Computed values

monoclinic Sc₃Tl₂InS₆ [C2/m]; HSE06; computed lowest direct bandgap 1.908 eV; harmonic average of the effective mass of holes over crystal directions 0.308 mₑ
cubic BaSrMnTeO₆ [F-43m]; HSE12s (remark: not the ground state); incompressibility 137 GPa